| crystal | symmetry | case | functional | remark | result |
|---|---|---|---|---|---|
| WN | Pm-3m, no. 221 | Sn-on-N substitution, rich limits set by the pure elements or spontaneous vacancies, ignoring other compounds | PBEsol on r²SCAN geometries | not checked against measurements | solution energy of Sn under W-rich conditions, relative to bulk Sn 5.02 eV; solution energy of Sn under N-rich conditions, relative to bulk Sn 6.11 eV |
| CH3 adsorbed on Si-terminated IrSi(011) (axes b < a < c) precovered with 8.9 CH3 per nm² | - | 1.57 nm² cell | rev-vdW-DF2 | the layer has a lower arrangement that the search missed | net Bader charge of the adsorbate -0.17 e; adsorption-induced work function change -0.05 eV; ω_max of the adsorbate (harmonic) 3125 1/cm |
| surface reaction CH2CHC_ads → CHCHC_ads + H_ads on Ti5Si3(0001), Si/Ti termination | - | - | optB88-vdW//rev-vdW-DF2 | the same calculation in rev-vdW-DF2 missed its lab check; the program warned about an electronic state | activation energy from the adsorbed reactant 0.83 eV |
| amorphous InGaZnO4 (a-InGaZnO4) | - | H atom (neighbours Zn at 1.72 Å (which has 3 O), In at 1.99 Å (5 O); nearest O at 2.60 and 2.85 Å) at an O vacancy holding one H (charge 0; as H on metal; the missing O was bonded to 3 In and 1 Zn; nearest metals Zn at 1.8 Å, In at 2.2 Å, In at 2.4 Å, In at 2.4 Å and Ga at 3.7 Å) | DFT-r2SCAN | not checked against measurements; a learned potential made the glass; it may ionize in a larger cell; this form is never the stable one in HSE06 | isotropic hyperfine coupling a_iso(¹H) 96 MHz; principal value of A(¹H) with the smallest magnitude 91.0 MHz; principal ¹H hyperfine coupling constant of intermediate magnitude 92.0 MHz; ¹H A-tensor principal value (largest by absolute value) 107 MHz |
| hydroxylated (101) face of α-cristobalite SiO2 with 4.9 OH nm⁻² present as single silanols | - | band of the bend of OH bonded to Hf and Si (one mode per cell) at the reacting site before the step O-HfCl3* + H2O2 → O-HfCl2(OOH)* + HCl (earlier: HfCl4 binds at O-H and loses Cl as HCl), 1.6 nm² cell | rev-vdW-DF2 | such values missed their lab check in r2SCAN+rVV10 | wave number (harmonic) 1124 1/cm |
| α-quartz GeO2 | P3121, no. 152 | S-on-O substitution, in its lowest form at each charge | DFT-r2SCAN | not checked against measurements | lowest eigenvalue of the elastic dipole tensor in charge state 0 (positive for lattice expansion) 2.3 eV; middle principal value of the elastic dipole tensor P_ij at q = 0 (positive = expands the crystal) 3.9 eV; largest principal value of the elastic dipole tensor in charge state 0 (positive for lattice expansion) 7.9 eV |
| TiN(111) slab capped by a complete O plane in place of the next N plane, with one O–H bond per three capping O atoms | - | Cl atom (in Cl5Si2; bonded to Si; one of 5 alike) of the adsorbed product of the step O-H* + Si2Cl6 → O-Si(SiCl3)Cl2* + HCl (SiCl3 = trichlorosilyl), coverage 1.08 per nm² | r²SCAN ΔSCF on r²SCAN+rVV10 geometries | its lab check passed, but had no case like this; an idealized termination; the product may have lower forms; the hole is probably overscreened in this small cell; a charge-transfer final state, so the main line may lie higher | Cl 2p3/2 binding energy (referenced to the Fermi level, calibrated to one measured line) 200.63 eV |
| monoclinic HfO2 | P21/c, no. 14 | complex of a Si-on-Hf substitution and a missing O atom, on the O site with 3 Hf neighbours at a mean 2.08 Å, net spin 0 μB at charge +2 and 1 μB at charge +1 | DFT-HSE06 | one charge is never the lowest (negative U); such values missed their lab check | Franck–Condon relaxation energy in charge state +2 after a vertical transition from charge state +1 1.44 eV; electron–phonon coupling strength (Huang–Rhys factor) in charge state +2, from the geometry of charge state +1 59; energy of the effective phonon mode at charge +2, 1D configuration coordinate for the +2/+1 transition 21 meV; Franck–Condon relaxation energy in charge state +1 after a vertical transition from charge state +2 1.28 eV; electron–phonon coupling strength (Huang–Rhys factor) in charge state +1, from the geometry of charge state +2 51; energy of the effective phonon mode at charge +1, 1D configuration coordinate for the +2/+1 transition 21 meV |
| pristine Co(0001) | - | C atom (bonded to 2 H and 2 C; one of 2 alike) of intact adsorbed butanal, coverage 1.19 per nm² | PBEsol ΔSCF on r²SCAN+rVV10 geometries | not checked against measurements; the hole is probably overscreened in this small cell; a charge-transfer final state, so the main line may lie higher | core-level C 1s binding-energy shift (relative to C bonded to 2 H and 2 C in gaseous butanal, a mean over 2 such atoms, after adding the adsorbate-free surface's work function) -1.04 eV |
| bare Al(111) surface | - | band of the Al-Cl stretch of Cl bonded to Al (one mode per cell) at the reacting site before the step MoCl4* → MoCl3* + Cl* (earlier: MoCl5 dissociates at its bond to Cl), 1.1 nm² cell | r²SCAN+rVV10 | - | average bond length for the stretching mode 2.170 Å; bond-parallel Cartesian force constant k_∥ between the two bonded atoms 10.2 eV/Å² |
| single adatom of Na on a one-layer-thick WSe2 sheet | - | - | r²SCAN+rVV10 | - | d_min(adatom–Se) at the lowest-energy adsorption site 2.91 Å; h_ad at the global-minimum site (zero at the clean surface's outermost atom) 2.21 Å; Bader charge q in the most favorable site 0.77 e; absolute value of the Hirshfeld-projected spin moment on the adatom, most stable site 0.17 μ_B |
| aqueous conversion of [Ca(C2H4NO2)(OH)(H2O)5] (capped trigonal prismatic, singlet, ligand bound by 1 carboxyl O) to [Ca(C2H4NO2)(OH)(H2O)4] (octahedral, singlet, ligand bound by 1 carboxyl O) | - | balanced by liquid water; ligand, in any protonation state: glycinate | ωB97M-V/SMD//B3LYP-D4 with no outer waters | not checked against measurements | standard free energy change ΔG° at 25 °C 7.0 kJ mol⁻¹ |
| amorphous CaMgSi2O6 | - | one triplet O2 molecule, at one cell's bottleneck, in a ring of 2 Ca, 1 Mg, 4 Si and 7 O atoms, centred 2.2 Å from the nearest atom of the undisturbed glass, closest contact O to O 2.40 Å, at the transition state | r²SCAN+rVV10 | a learned potential made the glass; bonds of the glass change; the search can miss sites where the gas takes an electron or reacts | QTAIM charge of the molecule -0.11 e; guest-to-free-molecule spin moment ratio 0.95; separation of the bonded atoms in the molecule 1.237 Å; maximum atomic displacement of the glass 2.03 Å; ΔE_strain of the amorphous host 0.75 eV; residual strain energy after gas removal 0.35 eV |
| fluorinated bixbyite In2O3(111), with 3.4 bridging F per nm² | - | etch step *InF + HF(g) → *InF-F + H (on 1 O) (HF splitting its H-F bond), at a site with one In that starts bonded to O at 2.15, O at 2.16, O at 2.20, O at 2.25, O at 2.27 and F at 2.28 Å, 1.78 nm² cell | rev-vdW-DF2//r²SCAN+rVV10 | not checked against measurements | adsorption energy E_ads before reaction (negative = exothermic) -0.94 eV; E(product) − E(separated reactants) -0.91 eV |
| F penetration into Ru(0001) | - | the most weakly bound atom of an adsorbed layer of 5.2 F atoms/nm² (3 per cell), with the others left on the surface, from its most stable site on the surface to that 2.15 to 4.3 Å deep | rev-vdW-DF2 | not checked against measurements; the saddle leads to a state with a displaced host atom; the saddle leads to a state with another adatom moved | overall energy barrier without zero-point correction 7.82 eV; zero-point energy (ZPE) contribution to the activation barrier 0.03 eV; kinetic prefactor (300 °C) 5.1e+11 s⁻¹ |
| Ir adatom on Ir(100) | - | - | rev-vdW-DF2 | this method missed its lab check | E_f vs. bulk Ir 0.85 eV |
| amorphous In-Zn oxide (In:Zn = 1:2) | - | Zn atom (bonded to 4 O; 3.39 Å from the defect) at an O vacancy with one H 2.5 Å away (charge -1; as H on metal; the missing O was bonded to 1 In and 3 Zn; the metals nearest to the vacant site are In at 1.6 Å, Zn at 1.8 Å, Zn at 1.8 Å, Zn at 2.1 Å and In at 3.4 Å) | HSE06 on r²SCAN geometries | such values missed their lab check; a learned potential made the glass; it may ionize in a larger cell; metals trap two of the electrons, and in HSE06 such forms are almost never as stable as charge +1 | nuclear quadrupole coupling constant C_Q of ⁶⁷Zn -10.3 MHz |
| bare Mo(110) | - | band of the symmetric N-C stretch of CH3 bonded to N (one mode per cell) at the reacting site before the step NMe2* + H* → HNMe2 (earlier: HNMe2 dissociates at a bond to H), 1.1 nm² cell | r²SCAN+rVV10 | such values missed their lab check in r2SCAN+rVV10 | wave number (harmonic) 918 1/cm; harmonic wavenumber after deuteration (H → D) 790 1/cm |
| SiH2I2 on Ni-terminated δ-Ni2Si(100) (b < a < c setting) with 5.7 Cl nm⁻² preadsorbed | - | 1.05 nm² cell | r²SCAN+rVV10//rev-vdW-DF2 | the same calculation in rev-vdW-DF2 missed its lab check on clean surfaces; an adsorbed state may be short-lived; it may split as it lands | adsorption energy E_ads (negative = bound) -1.65 eV |
| β-Si3N4(0001) termination carrying 6.0 NH2 + 6.0 NH per nm² | - | B atom (in BClH3N2; bonded to N and Cl, and to N of the surface) of the adsorbed product of the step N-BCl2* + N2H4 → N-BCl(NHNH2)* + HCl (earlier: BCl3 binds at N-H and loses Cl as HCl), coverage 0.67 per nm² | r²SCAN ΔSCF on r²SCAN+rVV10 geometries | its lab check passed, but had no case like this; the product may have lower forms | B 1s binding energy (referenced to the vacuum level of the adsorbate-free surface, calibrated to one measured line) 195.16 eV |
| the gas-phase dissociative electron attachment e⁻ + TiH(vinyl)3 → TiH(vinyl)2⁻ (rearranged) + C2H3 | - | - | PBE0-D3(BJ)//ωB97X-D3(BJ) | not checked against measurements | thermochemical threshold at 0 K 2.14 eV |
| GaN(10-10) passivated by one OH on each outermost Ga and one H on each outermost N, with 2.0 HF per nm² adsorbed | - | 0.99 nm² cell | RPBE//r²SCAN+rVV10 | a rebuilt layer, which a real surface needn't reach | ΔE_vac vs. the unmodified surface (referenced to the potential deep in the slab) -0.38 eV |
| amorphous phase of In-Ga-Zn-O with 2:1:1 cation stoichiometry | - | O atom (neighbours Zn at 1.91 Å (which has 3 O), Zn at 1.97 Å (4 O), In at 2.15 Å (5 O), Zn at 2.19 Å (5 O)), defect-free, quenched sample 7, 1 eV broadening, energy scale calibrated to ZnO's measured peak | LAK with a full core hole on r²SCAN geometries | not checked against measurements; a learned potential made the glass | O K-edge σ_abs at peak 1 of 3 1.15 Mb; σ_peak (O K-edge, 2nd of 3 peaks) 0.68 Mb; O K-edge XANES peak cross-section (peak 3 of 3) 0.50 Mb |
| polar Pca2₁ phase of ZrO2 with 6.25 cat.% Ca and compensating vacancies on 3.12% of O sites | - | (001) film at +2% biaxial strain, one quasi-random Zr30Ca2O62 cell | DFT-PBEsol | not checked against measurements; the polar phase is strongly distorted | a-axis lattice constant 5.310 Å; unit-cell dimension along the b axis 5.180 Å; unit-cell edge c 5.063 Å |